First-principles data

gaseous SiH2BrI (name: bromoiodosilane) was studied in ωB97M-V//ωB97X-D3(BJ) (remark: not checked against measurements), where its EA_adiab equals 0.91 eV and its anion vertical detachment energy equals 2.56 eV.
Within DFT-r2SCAN, a-InGaZnO₄ (cooled at 3 K/ps) with interstitial H (q = +1, hydroxyl with O–Ga = 1.88 Å and O–In = 2.18 Å, next O at 1.7 Å from H) (remark: a learned potential made the glass; this method's wavenumbers just missed their lab check) is found to have a harmonic ν(O-H) of 3079 cm^-1, an oxygen–hydrogen bond length of 0.997 Å and a H Bader charge of 0.62 e.
Within BEEF-vdW on rev-vdW-DF2 geometries, an ordered monolayer of the thiol C11H24S (R-SH → RS* + H*, R = undecyl, H* on a surface anion) on bare m-HfO₂(-111) surface (remark: this kind of calculation missed its lab check; at one density or more, protons moved, so the layer isn't quite the equation's product) is found to have a grafting density σ with the lower energy per molecule (tested at 2.29 and 4.58) of 2.29 molecules/nm².
Within optB88-vdW//r2SCAN+rVV10, the reaction [CHO2]* + MoCl5 → Cl* + [CHO2]MoCl4* at a full inhibitor layer of HCOOH (bound by HCOOH → CHO2* + ½ H2; 5.6 per nm²) on clean TiN (100) facet (1.78 nm² of surface per supercell) (remark: not checked against measurements; from a constrained structure, not a true saddle) is found to have a transition-state energy relative to the separated reactants of -0.25 eV.
The reaction [C2H2N3]H* + HfCp(NMe2)3 → [C2H2N3]Hf(C5H5)(NMe2)2* + HNMe2 (HfCp(NMe2)3 = (cyclopentadienyl)tris(dimethylamido)hafnium) at a full inhibitor layer of 1,2,4-triazole (bound by triazole → C2H3N3*; 3.8 per nm²) on bare Ru(0001) surface (1.57 nm² of surface per supercell) was studied in r2SCAN+rVV10, where its TS H···N distance, shorter reacting contact equals 1.19 Å, its longer of the two reacting H-N distances at the TS equals 1.42 Å, its TS Hf···N distance, shorter reacting contact equals 2.17 Å and its longer of the two reacting Hf-N distances at the TS equals 2.42 Å.
5-layer WSe₂ with AbA CaC AcA CaC AbA stacking (stacking written from the bottom layer up, anion sites capitalized) was studied in DFT (LDA) (remark: not checked against measurements), where its a (constrained to the monolayer lattice constant aML) equals 3.252 Å, its electrostatic potential difference (vacuum above minus vacuum below) equals 0.0 mV and its 2D sheet polarization normal to the plane (positive toward the top) equals 0.000 pC/m.
Within DFT-r2SCAN, K interstitial in a-MgAl₂O₄ (charge state q = +1, lowest-energy site per supercell, averaged over supercells) (remark: a learned potential made the glass) is found to have a net Bader charge of K of 0.82 e and a total spin magnetic moment of 0 Bohr magnetons.
the gas-phase EI fragmentation CF₃OCF=CF₂ + e⁻ → [F]⁺ + CF₂OCFCF₂ + 2e⁻ (parent molecule: perfluoro(methyl vinyl ether)) was studied in ωB97M-V//ωB97X-D3(BJ), where its thermochemical reaction threshold ΔE(0 K) equals 22.93 eV.